Compound; Symmetry; Functional; Result
triclinic C₁₃H₁₁BrN₂O; P1̄, no. 2; r2SCAN+rVV10; "electron effective mass along an axis tilted 20 degrees from [110] 6.8 m_e; me* (19° from [100]) 13 m_e; electron effective mass along an axis tilted 9 degrees from [011] 33 m_e"
Na5SrTaP4; Cc; DFT (r2SCAN); "electron effective mass along an axis tilted 11 degrees from [101] 0.55 m_e; effective mass of electrons along the crystallographic b axis 0.92 m_e; electron effective mass along an axis tilted 3 degrees from [101̄] 1.8 m_e"
triclinic C₃H₁₂N₁₂O₂; P1̄, no. 2; r2SCAN+rVV10; "electron effective mass me* (6° off the b-axis) 4.4 m_e; effective electron mass at 12° to the a* axis 18 m_e"
trigonal zinc tin fluoride Zn₂SnF₆; P3̄1m, no. 162; DFT (r2SCAN); "ab-plane effective electron mass 0.59 m_e; effective electron mass in the c direction 0.52 m_e"